First-principles data

Co4Si5 (space group I4/mmm) was studied in DFT (PBEsol), where its density of states within about 0.2 eV of the Fermi level equals 0.437 states/eV per atom.